compound & symmetry & system & functional & remark & result \\
\hline
Pca2₁ Hf0.5Zr0.5O2 with 12.5% Bi on cation sites, compensated by vacancies on 3.12% of O sites & - & stress-free, single Hf14Zr14Bi4O62 special quasirandom structure, collective polarization reversal through the nonpolar tetragonal intermediate & PBEsol & the same calculation in r2SCAN+rVV10 missed its lab check; real films switch at far lower fields & Ec (intrinsic, max. path slope, forward) 9.8 MV/cm; intrinsic coercive field from the maximum slope of the switching path, backward 8.4 MV/cm \\
amorphous In-Ga-Zn-O (In:Ga:Zn = 4:2:3) & - & In atom (bonded to 5 O; 3.35 Å from the defect) at an O vacancy (charge +2; the missing O was bonded to 1 In, 1 Ga and 1 Zn; nearest metals Zn at 2.2 Å, In at 2.2 Å, Ga at 2.3 Å, Zn at 3.3 Å and In at 3.4 Å) & HSE06 on r2SCAN geometries & such values missed their lab check, which had only other elements; a learned potential made the glass & ¹¹⁵In C_Q 166 MHz \\
3C-silicon carbide & F-43m & Er incorporated on the Si sublattice, chemical potentials referenced to the elemental phases & r2SCAN with HSE06 band edges & not converged with the cell's size; the guest's 4f shell is frozen; not checked against measurements & defect formation energy with EF halfway between the VBM and CBM 4.13 eV; equilibrium charge state for a mid-gap Fermi level -1 e \\
isolated Tc⁰–Sb⁰ atom pair & - & lowest-lying state found, measured from the free-atom dissociation limit & scalar-relativistic CCSD(T) & not checked against measurements & pair potential V(r) at r = 1.1 Å 166.4 eV; pair potential V(r) at r = 1.2 Å 110.1 eV; pair potential V(r) at r = 1.3 Å 72.67 eV; pair potential V(r) at r = 1.6 Å 20.01 eV; pair potential V(r) at r = 1.8 Å 6.680 eV; pair potential V(r) at r = 2 Å 1.010 eV \\